cubic tantalum [Im-3m], N trapped at a vacancy, nitrogen uptake from gaseous N2 at a site bordered by 6 Ta, counting the cost of creating the vacancy by RPBE on rescaled r2SCAN geometries (remark: not checked against measurements) => heat of solution without zero-point correction 0.40 eV, zero-point-corrected dissolution energy (zero-point term from r²SCAN) 0.43 eV
tetragonal gallium aluminum antimonide (GaAlSb2) [P-4m2], Y substitutional on Al, ordered compound, μi set to the pure elements by rev-vdW-DF2 with HSE06 band edges (remark: not checked against measurements) => defect formation energy with EF halfway between the VBM and CBM 0.28 eV, lowest-formation-energy charge state at midgap 0.00 e